Calculated properties

Crystal  Symmetry  Case  Method  Remark  Result
TaN (tantalum nitride)  P-6m2  WC-type structure, in tension along [2-1-10], other stresses relaxed  r²SCAN  -  stiffness of the softest long-wavelength acoustic wave (at 20% tensile strain) 51.1 GPa
LiNbO3  R3c  LiNbO3-type structure, in hydrostatic tension  r²SCAN  past the first instability in r2SCAN  stiffness of the softest long-wavelength acoustic wave (at 4.5% mean linear strain) -12.9 GPa
PtAl<sub>2</sub> (platinum dialuminide)  Fm-3m  fluorite-type structure, in shear on (001) along [100], other stresses relaxed  r²SCAN  past the first instability in r2SCAN  stiffness of the softest long-wavelength acoustic wave (at 9.6% shear strain) 4.8 GPa
Ir (iridium)  Fm-3m  in compression along [100], other stresses relaxed  r²SCAN  -  stiffness of the softest long-wavelength acoustic wave (at 8% compressive strain) 142.7 GPa
TiSi2  Fddd  C54 structure, axes b < a < c, in shear on (001) along [010], other stresses relaxed  r²SCAN  -  stiffness of the softest long-wavelength acoustic wave (at 14% shear strain) 72.5 GPa; stiffness of the softest long-wavelength acoustic wave (at 21% shear strain) 43.1 GPa
Mo (molybdenum)  Im-3m  in tension along [221], other stresses relaxed  r²SCAN  past the first instability in r2SCAN  stiffness of the softest long-wavelength acoustic wave (at 22.5% tensile strain) 25.4 GPa
Ge (germanium)  Fd-3m  under a constant hydrostatic pressure of 8 GPa, in tension along [100], other stresses relaxed, stress and strain counted from the hydrostatic state  r²SCAN  -  stiffness of the softest long-wavelength acoustic wave (at 15% tensile strain) 12.0 GPa; stiffness of the softest long-wavelength acoustic wave (at 20% tensile strain) 3.7 GPa
SiC (silicon carbide)  P6<sub>3</sub>mc  4H polytype, in tension along [2-1-10], other stresses relaxed  r²SCAN  -  stiffness of the softest long-wavelength acoustic wave (at 22.5% tensile strain) 41.4 GPa
NbAl<sub>3</sub> (niobium trialuminide)  I4/mmm  D022 structure, in tension along [110], other stresses relaxed  r²SCAN  -  stiffness of the softest long-wavelength acoustic wave (at 17.5% tensile strain) 20.8 GPa
W (tungsten)  Im-3m  in biaxial tension in (100), equal strains in the plane, free along its normal  r²SCAN  -  stiffness of the softest long-wavelength acoustic wave (at 8% biaxial strain) 20.5 GPa
Al (aluminum)  Fm-3m  in shear on (001) along [110], other stresses relaxed  r²SCAN  past the first instability in r2SCAN  stiffness of the softest long-wavelength acoustic wave (at 21% shear strain) 0.8 GPa
Ta  Im-3m  in shear on (112) along [-1-11], other stresses relaxed  r²SCAN  past the first instability in r2SCAN  stiffness of the softest long-wavelength acoustic wave (at 17.5% shear strain) 6.9 GPa